Computed values

Compound, Space group, Functional, Net magnetic moment [μB/atom]
Cs2KScF6, Fm-3m, r²SCAN0, 0.0
Ba2Rh4As3P, P4mm, DFT (r2SCAN), 0.0